formula, system, method, result
Mo(321) with adsorbed MoO2Cl, -, rev-vdW-DF2, zero-point energy change on adsorption 0.02 eV; net Bader charge on the adsorbate -1.93 e; work function change on adsorption (one adsorbate per 1.11 nm²) 0.19 eV; highest harmonic wavenumber of the adsorbate 497 cm-1
Al(CH3)I2 adsorbed on Al-terminated θ-CuAl2(001), -, rev-vdW-DF2, zero-point energy change on adsorption 0.01 eV; work function change on adsorption (one adsorbate per 1.46 nm²) 0.25 eV; highest harmonic wavenumber of the adsorbate 3016 cm-1
Ru(0001) with adsorbed (CH3)2NNH2, -, rev-vdW-DF2, zero-point energy change on adsorption 0.06 eV; net Bader charge on the adsorbate 0.16 e; work function change on adsorption (one adsorbate per 1.02 nm²) -1.61 eV; highest harmonic wavenumber of the adsorbate 3368 cm-1
SiH3N(C(CH3)(NCH(CH3)2))(CH(CH3)2) on the Ni/Si-terminated NiSi(111) surface, -, rev-vdW-DF2, zero-point energy change on adsorption 0.04 eV; net Bader charge on the adsorbate -0.15 e; work function change on adsorption (one adsorbate per 1.54 nm²) -1.32 eV; highest harmonic wavenumber of the adsorbate 3050 cm-1
Ir(C2H4)2(acac) adsorbed on Ir(211), acac: acetylacetonate, rev-vdW-DF2, zero-point energy change on adsorption -0.09 eV; net Bader charge on the adsorbate -0.16 e; work function change on adsorption (one adsorbate per 1.82 nm²) -1.04 eV; highest harmonic wavenumber of the adsorbate 3103 cm-1
CH3NC(CH3)NCH2 adsorbed on the Al/Sc-terminated Al3Sc(111) surface, -, rev-vdW-DF2, zero-point energy change on adsorption 0.04 eV; net Bader charge on the adsorbate -1.63 e; work function change on adsorption (one adsorbate per 1.16 nm²) -1.10 eV; highest harmonic wavenumber of the adsorbate 3062 cm-1
CH3CCH adsorbed on W(110), -, rev-vdW-DF2, zero-point energy change on adsorption 0.05 eV; net Bader charge on the adsorbate -1.20 e; work function change on adsorption (one adsorbate per 1.14 nm²) -0.46 eV; highest harmonic wavenumber of the adsorbate 2991 cm-1
Cu(111) with adsorbed C2H4, -, rev-vdW-DF2, zero-point energy change on adsorption 0.04 eV; net Bader charge on the adsorbate -0.02 e; work function change on adsorption (one adsorbate per 0.9 nm²) -0.61 eV; highest harmonic wavenumber of the adsorbate 3126 cm-1
cyclo[CH2CH2CH2CH2CH2CH2CH2CH2]* on Si-terminated PtSi(011) (lattice axes b < a < c), -, rev-vdW-DF2, zero-point energy change on adsorption -0.01 eV; net Bader charge on the adsorbate -0.06 e; work function change on adsorption (one adsorbate per 1.58 nm²) -0.14 eV; highest harmonic wavenumber of the adsorbate 2957 cm-1
AlHCl2 adsorbed on Al-terminated RuAl(100), -, rev-vdW-DF2, zero-point energy change on adsorption 0.05 eV; net Bader charge on the adsorbate -0.46 e; work function change on adsorption (one adsorbate per 1.07 nm²) 0.57 eV; highest harmonic wavenumber of the adsorbate 1351 cm-1
CH3F adsorbed on the Co/Si-terminated CoSi(100) surface, -, rev-vdW-DF2, zero-point energy change on adsorption 0.03 eV; net Bader charge on the adsorbate -0.02 e; work function change on adsorption (one adsorbate per 1.17 nm²) -0.50 eV; highest harmonic wavenumber of the adsorbate 3063 cm-1
Pt(111) with adsorbed N2, -, rev-vdW-DF2, zero-point energy change on adsorption 0.05 eV; net Bader charge on the adsorbate -0.08 e; work function change on adsorption (one adsorbate per 1.29 nm²) -0.16 eV; highest harmonic wavenumber of the adsorbate 2205 cm-1
CH3CH(CH3)CH3 adsorbate on the silicon-terminated (112) face of tetragonal-phase WSi2, -, rev-vdW-DF2, zero-point energy change on adsorption 0.01 eV; net Bader charge on the adsorbate -0.05 e; work function change on adsorption (one adsorbate per 1.24 nm²) -0.05 eV; highest harmonic wavenumber of the adsorbate 2991 cm-1
Rh(111) with adsorbed CH3OH, -, rev-vdW-DF2, zero-point energy change on adsorption 0.05 eV; net Bader charge on the adsorbate 0.06 e; work function change on adsorption (one adsorbate per 1.01 nm²) -0.79 eV; highest harmonic wavenumber of the adsorbate 3541 cm-1
Al(acac)Cl2 adsorbed on Al/Co-terminated CoAl(110), acac: acetylacetonate, rev-vdW-DF2, zero-point energy change on adsorption -0.04 eV; net Bader charge on the adsorbate -1.34 e; work function change on adsorption (one adsorbate per 1.6 nm²) -0.13 eV; highest harmonic wavenumber of the adsorbate 3039 cm-1
Hdmap adsorbed on Ni-terminated δ-Ni2Si(100) (axes b < a < c), Hdmap: 1-dimethylamino-2-propanol, rev-vdW-DF2, zero-point energy change on adsorption 0.08 eV; net Bader charge on the adsorbate 0.11 e; work function change on adsorption (one adsorbate per 1.05 nm²) -1.51 eV; highest harmonic wavenumber of the adsorbate 3606 cm-1
SiH3Br adsorbate on the silicon-terminated (112) face of tetragonal-phase MoSi2, -, rev-vdW-DF2, zero-point energy change on adsorption 0.02 eV; net Bader charge on the adsorbate 0.01 e; work function change on adsorption (one adsorbate per 1.24 nm²) -0.29 eV; highest harmonic wavenumber of the adsorbate 2197 cm-1
AlH(CH3)I adsorbed on Al-terminated Al3Ta(110), -, rev-vdW-DF2, zero-point energy change on adsorption 0.03 eV; net Bader charge on the adsorbate -0.78 e; work function change on adsorption (one adsorbate per 1.4 nm²) 0.25 eV; highest harmonic wavenumber of the adsorbate 3004 cm-1
Al(N(CH3)2)2Cl adsorbed on Al/Ir-terminated IrAl(110), -, rev-vdW-DF2, zero-point energy change on adsorption 0.06 eV; net Bader charge on the adsorbate -0.25 e; work function change on adsorption (one adsorbate per 1.02 nm²) -0.48 eV; highest harmonic wavenumber of the adsorbate 3003 cm-1
CH3C(CH2)CH3 adsorbed on Al/Rh-terminated RhAl(110), -, rev-vdW-DF2, zero-point energy change on adsorption 0.03 eV; net Bader charge on the adsorbate -0.16 e; work function change on adsorption (one adsorbate per 1.01 nm²) -0.75 eV; highest harmonic wavenumber of the adsorbate 3041 cm-1
H2 adsorbed on Si-terminated ZrSi2(021) (axes c < a < b), -, rev-vdW-DF2, zero-point energy change on adsorption 0.13 eV; net Bader charge on the adsorbate -0.09 e; work function change on adsorption (one adsorbate per 0.92 nm²) -0.20 eV; highest harmonic wavenumber of the adsorbate 3395 cm-1
Al(C2H5)Cl2 adsorbed on the Al/Ni-terminated NiAl(110) surface, -, rev-vdW-DF2, zero-point energy change on adsorption 0 eV; net Bader charge on the adsorbate -0.27 e; work function change on adsorption (one adsorbate per 0.94 nm²) 0.08 eV; highest harmonic wavenumber of the adsorbate 2975 cm-1